{"formula": "Mn13Fe11O32", "sg": "P-1", "xc": "Meep, on r²SCAN+U with the gap of HSE06", "extinction ratio of the wire grid at 248 nm [dB]": 18.2, "TM transmittance of the wire-grid polarizer at 248 nm [%]": 53}
{"formula": "trigonal Hf2NbC3", "sg": "P-3m1", "xc": "Meep, on r²SCAN", "extinction ratio of the wire grid at 248 nm [dB]": 36.2, "TM transmittance of the wire-grid polarizer at 248 nm [%]": 45}
{"formula": "NpNiRu", "sg": "Imma", "xc": "Meep, on r²SCAN", "extinction ratio of the wire grid at 248 nm [dB]": 28.5, "TM transmittance of the wire-grid polarizer at 248 nm [%]": 54}
{"formula": "rhombohedral Bi16Te3", "sg": "R-3m", "xc": "Meep, on r²SCAN+rVV10", "extinction ratio of the wire grid at 248 nm [dB]": 10.7, "TM transmittance of the wire-grid polarizer at 248 nm [%]": 36}
{"formula": "IrIn5", "sg": "I4/mcm", "xc": "Meep, on r²SCAN", "extinction ratio of the wire grid at 248 nm [dB]": 23.5, "TM transmittance of the wire-grid polarizer at 248 nm [%]": 54}
{"formula": "layered perovskite Sr2RuO4", "xc": "Meep, on r²SCAN", "extinction ratio of the wire grid at 248 nm [dB]": 9.3, "TM transmittance of the wire-grid polarizer at 248 nm [%]": 68}
{"formula": "tetragonal SrHg2In2", "sg": "I4/mmm", "xc": "Meep, on r²SCAN+rVV10", "extinction ratio of the wire grid at 248 nm [dB]": 15.6, "TM transmittance of the wire-grid polarizer at 248 nm [%]": 47}
{"formula": "monoclinic Hf2ZrC2", "sg": "C2/m", "xc": "Meep, on r²SCAN", "extinction ratio of the wire grid at 248 nm [dB]": 32.5, "TM transmittance of the wire-grid polarizer at 248 nm [%]": 44}